{"compound": "EuLaZn3In intermetallic", "space_group": "P3m1, no. 156", "method": "DFT (PBEsol)", "mass density [g cm⁻³]": 7.240, "mean nearest-neighbour (NN) spacing [angstrom]": 2.852, "lattice constant a [angstrom]": 4.653, "c [angstrom]": 7.361, "Eu-site bond length averaged over the 14 nearest neighbours [angstrom]": 3.339}
{"compound": "NbVW", "space_group": "Imma", "method": "HSE06 hybrid DFT", "remark": "without LO-TO splitting", "maximum zone-center phonon frequency (no LO-TO splitting) [cm⁻¹]": 399}
{"compound": "Ca2NiN2", "space_group": "I4/mmm", "method": "HSE06 hybrid DFT", "computed energy band gap [eV]": 2.46}
{"compound": "NaCuHgSiS4", "space_group": "I-4, no. 82", "method": "r2SCAN meta-GGA", "computed energy band gap [eV]": 0.84}